Calculated properties

crystal; case; method; remark; result
1:1 reaction of aqueous [TiO(OH)4]²⁻ with dissolved H4SiO4 yielding [Ti(H3SiO4)(OH)5]²⁻; ligand, in any protonation state: silicate; ωB97M-V/SMD//B3LYP-D4 with no outer waters; not checked against measurements, and ωB97M-V/SMD's mean absolute error on binding constants is 8.1 log units; "log10 of the equilibrium constant at 25 °C 3.5; standard Gibbs energy of reaction at 25 °C -20.1 kJ/mol"
substitution step from [TiF2(OH)2(H2O)2] + HF to [TiF3(OH)(H2O)2] + H2O in water; -; PBE0-D3(BJ)/SMD//B3LYP-D4 with no outer waters; not checked against measurements, and ωB97M-V/SMD's mean absolute error on binding constants is 8.1 log units; log10 of the equilibrium constant at 25 °C 8.5
substitution step from [B(OH)3] + C6H6O2 to [B(C6H5O2)(OH)2] + H2O in water; ligand, in any protonation state: catecholate; ωB97M-V/SMD//B3LYP-D4 with 12 explicit outer waters; not checked against measurements, and ωB97M-V/SMD's mean absolute error on binding constants is 1.8 log units; "log10 of the equilibrium constant at 25 °C -1.9; standard Gibbs energy of reaction at 25 °C 10.8 kJ/mol"
ligand-exchange equilibrium [SiO(OH)3]⁻ + C2H5NO2 ⇌ [Si(C2H3NO2)(OH)3]⁻ + H2O in water; ligand, in any protonation state: acetohydroxamate; ωB97M-V/C-PCM//B3LYP-D4 with no outer waters; not checked against measurements, and ωB97M-V/SMD's mean absolute error on binding constants is 8.1 log units; log10 of the equilibrium constant at 25 °C 6.1
the aqueous equilibrium [Ti(OH)4(H2O)2] + C2H8O7P2 ⇌ [TiO(C2H6O7P2)(H2O)3] + 2 H2O; ligand, in any protonation state: 1-hydroxyethane-1,1-diphosphonate; LC-ωPBE-D3(BJ)/SMD//B3LYP-D4 with no outer waters; not checked against measurements, and ωB97M-V/SMD's mean absolute error on binding constants is 8.1 log units; log10 of the equilibrium constant at 25 °C 21.0
proton-assisted ligand exchange of aqueous [AsCl(OH)2] with Cl⁻ ([AsCl(OH)2] + Cl⁻ + H⁺ ⇌ [AsCl2(OH)] + H2O); -; ωB97M-V/SMD//B3LYP-D4 with 12 explicit outer waters; not checked against measurements, and ωB97M-V/SMD's mean absolute error on binding constants is 1.8 log units; "log10 of the equilibrium constant at 25 °C -6.2; standard Gibbs energy of reaction at 25 °C 35.6 kJ/mol"
the aqueous equilibrium [TiO(H2O)5]²⁺ + NO3⁻ + H⁺ ⇌ [Ti(NO3)(OH)(H2O)4]²⁺ + H2O; ligand, in any protonation state: nitrate; r2SCAN-D4/SMD//B3LYP-D4 with no outer waters and a literature proton hydration energy; not checked against measurements, and ωB97M-V/SMD's mean absolute error on binding constants is 8.1 log units; log10 of the equilibrium constant at 25 °C -3.4
ligand-exchange equilibrium [TeOF2(OH)3]⁻ + HF ⇌ [TeOF3(OH)2]⁻ + H2O in water; -; PBE0-D3(BJ)/SMD//B3LYP-D4 with 12 explicit outer waters; not checked against measurements, and ωB97M-V/SMD's mean absolute error on binding constants is 1.8 log units; log10 of the equilibrium constant at 25 °C 2.3